* amorphous In-Ga-Zn oxide (In:Ga:Zn = 1:3:6), O atom (bonded to 1 Ga and 3 Zn; 3.94 Å from the defect) at interstitial H (charge -1; as H on metal; nearest metals Zn at 1.6 Å, Zn at 1.8 Å, Ga at 2.5 Å, Zn at 3.1 Å and Zn at 3.3 Å): r²SCAN (remark: not checked against measurements; a learned potential made the glass; usually not the lowest form at this charge; without the cell's charged background, about 0.2 eV higher per unit of positive charge; with the core hole its sign may differ) initial-state O 1s binding-energy shift (relative to its element's mean in the defect-free film) -0.40 eV, initial-state O 1s binding-energy shift (relative to the same atom without the defect) -0.50 eV
* non-crystalline Ga-Zn oxide of metal composition Ga:Zn = 5:1, O atom (bonded to 3 Ga; 3.34 Å from the defect) at an O vacancy holding one H (charge +1; as H on metal; the missing O was bonded to 2 Ga and 1 Zn; nearest metals Ga at 1.6 Å, Zn at 2.3 Å, Ga at 2.8 Å, Ga at 2.8 Å and Ga at 3.2 Å): r²SCAN (remark: not checked against measurements; a learned potential made the glass; without the cell's charged background, about 0.2 eV higher per unit of positive charge; with the core hole its sign may differ) initial-state O 1s binding-energy shift (relative to its element's mean in the defect-free film) 0.01 eV, initial-state O 1s binding-energy shift (relative to the same atom without the defect) 0.00 eV
* non-crystalline In-Ga oxide of metal composition In:Ga = 1:5, O atom (bonded to 3 Ga; 2.71 Å from the defect) at interstitial H (charge +1; as a hydroxyl; nearest metals Ga at 2.5 Å, Ga at 2.6 Å, In at 2.8 Å, Ga at 2.8 Å and In at 2.9 Å): r²SCAN (remark: not checked against measurements; a learned potential made the glass; without the cell's charged background, about 0.2 eV higher per unit of positive charge; with the core hole its sign may differ) initial-state O 1s binding-energy shift (relative to its element's mean in the defect-free film) 0.46 eV, initial-state O 1s binding-energy shift (relative to the same atom without the defect) 0.05 eV
* amorphous In-Ga-Zn oxide (In:Ga:Zn = 3:2:1), O atom (bonded to 2 In and 1 Ga; 3.30 Å from the defect) at interstitial H (charge -1; as H on metal; nearest metals Ga at 1.6 Å, Ga at 2.9 Å, In at 3.0 Å, Zn at 3.5 Å and Ga at 3.5 Å): r²SCAN (remark: not checked against measurements; a learned potential made the glass; usually not the lowest form at this charge; without the cell's charged background, about 0.2 eV higher per unit of positive charge; with the core hole its sign may differ) initial-state O 1s binding-energy shift (relative to its element's mean in the defect-free film) 0.14 eV, initial-state O 1s binding-energy shift (relative to the same atom without the defect) -0.06 eV